Formula & Case & Theory & Remark & Result \\
\hline
clean diamond(001)-2×1 & neutral P atom on C's site, 1.01 nm² cell & r2SCAN+rVV10 & a carrier lies partly on the slab's underside; its electronic state is in doubt; the reference's carrier lies at the surface, so it depends on that one's depth & mean length of the P atom's bonds to the host (in the fourth atomic layer (under a dimer row)) 1.68 Å; mean length of the P atom's bonds to the host (in the ninth atomic layer) 1.69 Å \\
clean AlAs (110) & neutral P atom on As's site, 1.36 nm² slab cell & r2SCAN+rVV10 & - & mean length of the P atom's bonds to the host (in the top atomic layer) 2.34 Å; mean length of the P atom's bonds to the host (in the second atomic layer) 2.39 Å; mean length of the P atom's bonds to the host (in the third atomic layer) 2.40 Å; mean length of the P atom's bonds to the host (in the fourth atomic layer) 2.39 Å; mean length of the P atom's bonds to the host (in the sixth atomic layer) 2.39 Å \\